CsV2O4(IO3)3 (Ima2) by r²SCAN => n(O 2p) per atom summed over filled states 4.8, occupied O 2p band center relative to the valence band maximum -2.59 eV